First-principles data

formula, space group, system, method, remark, result
the gas-phase reaction La(NCO)3 → La(NCO)2 + NCO, -, -, CCSD(T)//PBE0-D3(BJ), not checked against measurements, BDE_298 502.6 kJ/mol
"tetragonal P42/nmc phase of ZrO2 with 12.5% Ge on cation sites, the dopants filling neighbouring cation planes one after another, planes normal to the polar phase's c axis", -, "no applied stress or strain, modeled with a Zr28Ge4O64 cell", r2SCAN+rVV10, this method missed its lab check, energy relative to the antipolar Pbca phase -121.1 meV per formula unit
elementary step NH3* → NH2* + H* over Mo(110) in the presence of 1.1 adsorbed PhEt molecules per nm², -, "1.75 nm² cell, PhEt: ethylbenzene", rev-vdW-DF2, not checked against measurements, reaction energy at infinite separation of the adsorbed species -0.87 eV
ZnTe, F-43m, interstitial Si, r2SCAN+rVV10 with HSE06 band edges, "a lower state may be missing; spin-orbit coupling matters here, and is left out; a charge may not be stable", charge-state transition level (-/0) referenced to the VBM 1.70 eV; charge-state transition level (-/0) under the CBM 0.63 eV; charge-state transition level (2-/-) referenced to the VBM 1.88 eV; charge-state transition level (2-/-) under the CBM 0.44 eV
gas-phase insertion pathway from MoOCl4 + SiH2 to MoO(SiH2Cl)Cl3, -, -, ωB97X-D3(BJ), "a species has a lower, rearranged form", Hirshfeld charge on Mo in the product 0.69 e; Hirshfeld charge on Si in the product 0.20 e
amorphous ternary oxide containing indium and gallium in a mole ratio of 1 to 1, -, "O atom (bonded to 2 In and 2 Ga; 2.73 Å from the defect) at an O vacancy (charge +2; the missing O was bonded to 1 In and 2 Ga; nearest metals Ga at 2.3 Å, Ga at 2.3 Å, Ga at 2.6 Å, Ga at 2.8 Å and In at 3.1 Å)", HSE06 on r2SCAN geometries, such values missed their lab check; a learned potential made the glass, ¹⁷O QCC (C_Q) 3.76 MHz
polar Pca2₁ HfO2 with cation-site fractions of 3.12% Al and 3.12% Ta, -, "0 GPa, Hf30AlTaO64 quasirandom supercell, single configuration, single domain, 1-axis on the long axis, 3-axis on the polarization vector as defined from cubic fluorite", HSE06, not checked against measurements, piezoelectric coefficient e33 -1.43 C m⁻²; piezoelectric coefficient e31 -2.35 C m⁻²; piezoelectric coefficient e32 -1.54 C m⁻²; piezoelectric coefficient e15 -0.42 C m⁻²; piezoelectric coefficient e24 0.56 C m⁻²
(0001)-oriented Ru surface carrying 25% of a monolayer of O in hcp hollows with 2×2 ordering, -, "reaction MeOH → OMe* + H* (dissociative adsorption), in-plane supercell area 1.01 nm²", RPBE//r2SCAN+rVV10, r2SCAN+rVV10 missed its lab check on barriers, forward reaction barrier from the adsorbed state 0.74 eV; apparent barrier referenced to separated reactants 0.50 eV; reverse activation barrier E_a(rev) 0.01 eV
"6-atom Ti cluster on bare TiN(111), ending in Ti", -, most favorable lying-down configuration, PBEsol, the slab's magnetism may be an artefact, "min. d(Ti–Ti), intracluster 2.42 Å; distance to the nearest surface Ti atom 2.56 Å; Hirshfeld net spin population N↑ − N↓ of the cluster 0.0 Bohr magnetons; E_adh (vs. isolated cluster at its as-adsorbed geometry, positive if bound) 17.95 eV"
gaseous BCl3(PMe3), -, name: trichloro(trimethylphosphine)boron, ωB97M-V//ωB97X-D3(BJ), not checked against measurements; the ion is at best metastable; a dipole-bound anion wouldn't show in this basis, adiabatic electron affinity EA_ad (anion fragments into a weakly bound complex) -0.58 eV
amorphous InGaZnO4 of low density (5.53 g/cm³), -, "In atom (bonded to 6 O; 2.89 Å from the defect) at an O vacancy (charge 0; the missing O was bonded to 2 In, 1 Ga and 1 Zn; nearest metals Ga at 1.4 Å, Zn at 1.6 Å, In at 2.5 Å, In at 2.9 Å and Ga at 3.1 Å)", r²SCAN, not checked against measurements; a learned potential made the glass; with the core hole its sign may differ, initial-state ΔBE(In 1s) vs. the In mean in the defect-free film 0.08 eV; change in the atom's initial-state In 1s binding energy on introducing the defect -0.10 eV
4H-SiC, -, "Pt_C center, polytype 4H, cubic (k) C site, charge state +2, N_def = 1E20 cm^-3, direction-averaged, carrier scattering of phonons omitted", r2SCAN + T-matrix and Boltzmann transport, this method missed its lab check on dopants that give free carriers; the defect's scattering is probably a little low, suppression of the phonon thermal conductivity at room temperature 73 %; Δ(1/κ) at room temperature 6.3 m K/kW